{"formula": "reaction Rh(EtCp)(chd)* + O* → Rh(cyclo[C(CHCH3)CHCHCHCH])(chd)* + OH* on Rh(211)", "case": "chd: 1,3-cyclohexadiene", "xc": "rev-vdW-DF2", "remark": "this method puts whole depositions too far uphill", "reaction energy (each species adsorbed separately) [eV]": -1.47}
{"formula": "the gas-phase dissociative electron attachment e⁻ + CH2F → CH2 + F⁻", "xc": "CCSD(T)//ωB97X-D3(BJ)", "remark": "not checked against measurements", "thermochemical threshold energy at 0 K [eV]": 1.74}